Calculated properties

trigonal ZnHg2Be3S6 in P3m1, -3.6% equibiaxial strain in (0001); DFT-r2SCAN; E_strained − E_unstrained: 21.92 meV/atom; mean biaxial stress (tension positive): -5.540 GPa
rhombohedral AlZnAsS in R3m, +2% equibiaxial strain in (10-10); PET-MAD-S 1.6 (machine-learned potential); E_strained − E_unstrained: 6.987 meV/atom; mean biaxial stress (tension positive): 2.584 GPa
rhombohedral BSe in R-3m, -1% equibiaxial strain in (0001); DFT (LDA); E_strained − E_unstrained: 3.092 meV/atom; mean biaxial stress (tension positive): -3.085 GPa
wurtzite-stannite CdCu2SiSe4, uniaxial strain ε = +1% along [100]; DFT-r2SCAN; E_strained − E_unstrained: 0.491 meV/atom; longitudinal stress in uniaxial tension (+) or compression (−): 0.703 GPa
tetragonal CuNaC2 in P4/mmm, -1% equibiaxial strain in (110); DFT-PBEsol; E_strained − E_unstrained: 2.799 meV/atom; mean biaxial stress (tension positive): -2.713 GPa
cubic double perovskite TaAlSr2O6, +3% equibiaxial strain in (110); optB88-vdW; E_strained − E_unstrained: 23.69 meV/atom; mean biaxial stress (tension positive): 10.03 GPa
4H-ZnS in P6_3mc, uniaxial strain ε = -0.5% along [0001]; DFT-r2SCAN; E_strained − E_unstrained: 0.234 meV/atom; longitudinal stress in uniaxial tension (+) or compression (−): -0.676 GPa
orthorhombic CdSiPBi in I2_12_12_1, +2.4% [010] uniaxial strain, lateral dimensions fixed; r2SCAN+D4; E_strained − E_unstrained: 3.944 meV/atom; longitudinal stress in uniaxial tension (+) or compression (−): 1.966 GPa
tetragonal Cu8Ir in I4/mmm, uniaxial strain ε = -0.75% along [110]; PET-MAD-S 1.6 (machine-learned potential); E_strained − E_unstrained: 0.163 meV/atom; longitudinal stress in uniaxial tension (+) or compression (−): -0.590 GPa
monoclinic NiCo3Rh2 in C2/m, uniaxial strain ε = +2% along [001]; SevenNet-l3i5 (machine-learned potential); E_strained − E_unstrained: 2.050 meV/atom; longitudinal stress in uniaxial tension (+) or compression (−): 2.817 GPa
post-perovskite MgSiO3, strained +3.38% in shear between [010] and [100]; DFT (LDA); E_strained − E_unstrained: 2.559 meV/atom; shear stress: 3.022 GPa
rocksalt NaF, +3% equibiaxial strain in (111); DFT (LDA); E_strained − E_unstrained: 6.072 meV/atom; mean biaxial stress (tension positive): 2.878 GPa
zincblende CdSe, -1.2% equibiaxial strain in (110); PBEsol+D3(BJ); E_strained − E_unstrained: 1.874 meV/atom; mean biaxial stress (tension positive): -0.918 GPa
tetragonal Al2In2P3As in P-4m2, uniaxial strain ε = +3% along [110]; mBEEF; E_strained − E_unstrained: 5.154 meV/atom; longitudinal stress in uniaxial tension (+) or compression (−): 2.485 GPa
trigonal In2Ga4PSb5 in P3m1, -2.4% equibiaxial strain in (11-20); DFT-r2SCAN; E_strained − E_unstrained: 11.53 meV/atom; mean biaxial stress (tension positive): -2.725 GPa
orthorhombic Si2CGe in Pmm2, uniaxial strain ε = -2.25% along [010]; PET-MAD-S 1.6 (machine-learned potential); E_strained − E_unstrained: 4.096 meV/atom; longitudinal stress in uniaxial tension (+) or compression (−): -3.744 GPa
tetragonal AlMg2NaS4 in I-42m, -1.2% equibiaxial strain in (100); r2SCAN+D3(BJ); E_strained − E_unstrained: 1.379 meV/atom; mean biaxial stress (tension positive): -0.838 GPa
monoclinic Ca4H6BrCl in C2/m, +1.5% biaxial strain in (010), no Poisson relaxation; DFT-PBEsol; E_strained − E_unstrained: 2.043 meV/atom; mean biaxial stress (tension positive): 1.501 GPa
rhombohedral Al2GaInN4 in R3m, -3.6% biaxial strain in (0001), no Poisson relaxation; DFT-PBEsol; E_strained − E_unstrained: 45.81 meV/atom; mean biaxial stress (tension positive): -18.02 GPa
hexagonal GaPt2Hf in P6_3/mmc, +0.75% equibiaxial strain in (11-20); PET-OMAD-S (machine-learned potential); E_strained − E_unstrained: 1.477 meV/atom; mean biaxial stress (tension positive): 1.887 GPa
triclinic Al2ZnSeTe3 in P1, -2.25% [001] uniaxial strain, lateral dimensions fixed; DFT-PBEsol; E_strained − E_unstrained: 3.353 meV/atom; longitudinal stress in uniaxial tension (+) or compression (−): -1.726 GPa
2H-WS2, uniaxial strain ε = +1.5% along [11-20]; PET-OMat-S+D3(BJ) (machine-learned potential); E_strained − E_unstrained: 2.655 meV/atom; longitudinal stress in uniaxial tension (+) or compression (−): 3.147 GPa
B2 VFe, -1% equibiaxial strain in (001); PET-OMat-S (machine-learned potential); E_strained − E_unstrained: 1.016 meV/atom; mean biaxial stress (tension positive): -1.483 GPa
rhombohedral PbBaI in R-3m, uniaxial strain ε = +2% along [11-20]; rVV10; E_strained − E_unstrained: 1.037 meV/atom; longitudinal stress in uniaxial tension (+) or compression (−): 0.375 GPa
monoclinic K2S2O5 in P2_1/m, -2.25% equibiaxial strain in (001); SOGGA; E_strained − E_unstrained: 3.350 meV/atom; mean biaxial stress (tension positive): -1.181 GPa
monoclinic ordered Mg0.6Zn0.4O in C2/m, -0.75% equibiaxial strain in (010); rigid-ion Morse (force field); E_strained − E_unstrained: 1.188 meV/atom; mean biaxial stress (tension positive): -2.753 GPa
In3AlSb2As2 in R3m, -1.2% biaxial strain in the (0001) plane; MACE-MPA-0 (machine-learned potential); E_strained − E_unstrained: 2.480 meV/atom; mean biaxial stress (tension positive): -1.074 GPa
monoclinic Ge3S5Se in Cm, +2% equibiaxial strain in (001); r2SCAN+rVV10; E_strained − E_unstrained: 4.259 meV/atom; mean biaxial stress (tension positive): 1.599 GPa
rhombohedral InAgSe2 in R-3m, uniaxial strain ε = -0.75% along [1-100]; PET-OMAD-S (machine-learned potential); E_strained − E_unstrained: 0.251 meV/atom; longitudinal stress in uniaxial tension (+) or compression (−): -0.487 GPa
LuMoO4Br in P-1, +1.6% uniaxial strain along [001]; DFT-r2SCAN; E_strained − E_unstrained: 1.372 meV/atom; longitudinal stress in uniaxial tension (+) or compression (−): 1.592 GPa
rhombohedral RhLa2 in R-3m, -1.6% equibiaxial strain in (0001); PET-MAD-S 1.6 (machine-learned potential); E_strained − E_unstrained: 4.025 meV/atom; mean biaxial stress (tension positive): -1.179 GPa
Hg3ZnSeTe3 in Pmm2, +2.4% biaxial strain in the (001) plane; DFT-r2SCAN; E_strained − E_unstrained: 4.537 meV/atom; mean biaxial stress (tension positive): 0.917 GPa